## amorphous Al2O3 with 7.2 OH per 100 Å² of surface, reaction HCOOH → O2CH* + H* (by O-H scission), 1.11 nm² cell, gas at 10 Pa
transition-state theory on HSE06-D3(BJ)//r²SCAN+rVV10 results
remark: r2SCAN+rVV10 missed its lab check on sticking probabilities; includes a surface proton's move; one patch of a glass that a learned potential made; the product can fall back, so it assumes a further step that takes 1 s; the slab has a lower form; with estimated vibrations
log10 of net reaction events per site per second at 150 °C, disregarding competing reactions: 0.9
log10 of net reaction events per site per second at 250 °C, disregarding competing reactions: -0.8
log10 of net reaction events per site per second at 350 °C, disregarding competing reactions: -2.9
log10 of net reaction events per site per second at 450 °C, disregarding competing reactions: -4.3

## the gas-phase dissociative ionization e⁻ + SiF3(OH) → SiF2(OH)⁺ + F + 2 e⁻
B2GP-PLYP-D3(BJ)//ωB97X-D3(BJ) results
remark: not checked against measurements
minimum energy thermochemically required for the reaction at 0 K: 15.17 eV

## indium-doped tetragonal ZrO2 (space group P42/nmc) with In on 6.25% of its cation sites and compensating vacancies on 1.56% of its O sites, clamped to the polar phase's (001) plane at 0% biaxial strain, in its own lowest orientation, one quasi-random Zr30In2O63 cell
r²SCAN+rVV10 results
In effective coordination number: 6.0
mean bond length of indium atoms: 2.196 angstrom
Zr effective coordination number: 6.4
mean bond length of zirconium atoms: 2.148 angstrom
O effective coordination number: 3.2
mean bond length of oxygen atoms: 2.150 angstrom

## amorphous gallium-zinc oxide (5:1 Ga:Zn), Ga atom (bonded to 4 O; 3.63 Å from the defect) at an O vacancy holding two H (charge 0; as two H on metals; the missing O was bonded to 2 Ga and 2 Zn; nearest metals Zn at 1.8 Å, Ga at 2.0 Å, Ga at 2.1 Å, Zn at 2.3 Å and Ga at 3.3 Å)
LAK on r²SCAN geometries results
remark: such values missed their lab check; a learned potential made the glass; the sign means little, as η is near 1
gallium-71 quadrupolar coupling C_Q: -12.0 MHz

## β-Ga2O3 [C2/m], point defect S_{O}, in its lowest form at each charge
DD-r²SCAN results
remark: not checked against measurements
(2+/0) CTL above the VBM: 2.19 eV
pressure coefficient of the (+2/0) charge transition level with respect to the valence band edge: 2 meV/GPa
pressure derivative of the (+2/0) level depth below the conduction-band minimum: 43 meV/GPa

## low-density amorphous InGaZnO4 (5.24 g/cm³), O atom (bonded to 1 In and 2 Ga; 2.73 Å from the defect) at interstitial H (charge -1; as a hydroxyl; nearest metals In at 2.6 Å, Zn at 2.6 Å, Ga at 3.0 Å, Ga at 3.0 Å and Ga at 3.1 Å)
HSE06 on r²SCAN geometries results
remark: such values missed their lab check; a learned potential made the glass; metals trap two of the electrons, and in HSE06 such forms are almost never as stable as charge +1
¹⁷O QCC (C_Q): 4.87 MHz

## substitutional S at a site 4.6 Å below the Pt(111) surface
rev-vdW-DF2 results
S height above the topmost atoms of the clean surface: -3.85 angstrom
displacement Δr of S from its nominal lattice site: 0.72 angstrom
distance from the sulfur atom to its nearest platinum neighbor: 2.30 angstrom
Bader net atomic charge Q(S): 0.06 e
maximum host-atom displacement: 0.08 angstrom

## RuF adsorbed on Ru(0001) precovered with 3.9 C per nm², 1.02 nm² cell
optB88-vdW//rev-vdW-DF2 results
remark: the same calculation in rev-vdW-DF2 missed its lab check on clean surfaces; the search may have missed a lower arrangement of the layer
E_f [reference phases: Ru(s), HF(g), H2(g)]: 0.30 eV
change in adsorption energy relative to the clean surface (positive = weaker binding): 0.18 eV

## Si, point defect Tc_{Si}, charge +1, spin 1, about Td symmetry, nucleus: Si with 4 Si at 2.35 to 2.37 Å, 3.89 Å from the atom with the most spin, mean of 12 alike
r²SCAN on HSE06 geometries results
remark: not fully relaxed; the isotropic part lacks core polarization
isotropic ²⁹Si hyperfine parameter A_iso: -11.6 MHz
b(²⁹Si) (A∥ = a + 2b): -1.62 MHz

## the reaction CF3C(O)CC(CF3)O* → CF2C(O)CC(CF3)O* + F* on Ir(211)
optB88-vdW//rev-vdW-DF2 results
remark: the same calculation in rev-vdW-DF2 missed its lab check
forward barrier Ea,fwd, referenced to the adsorbed reactant: 0.84 eV

## ε-ZrH2 [I4/mmm]
rev-vdW-DF2 results
nearest-neighbor H-H distance: 2.201 angstrom
closest H-Zr contact: 2.078 angstrom
nearest-neighbor Zr-Zr distance: 3.325 angstrom

## gas-phase dissociative electron attachment e⁻ + P(vinyl) → P⁻ + C2H3
PBE0-D3(BJ)//ωB97X-D3(BJ) results
remark: not checked against measurements
minimum energy thermochemically required for the reaction at 0 K: 2.87 eV